When crystalline Si₃Ge (P-4m2) with 7.5×10²⁰ cm⁻³ of Be impurities at 6.25% Ge-site occupancy (ordered alloy, periodic array of neutral dopants, at the undoped r2SCAN lattice, no spin-orbit coupling) is calculated with HSE06 on r2SCAN geometries (remark: not checked against measurements), the EV − EF (undoped host with the same number of holes in jellium) is 0.446 eV.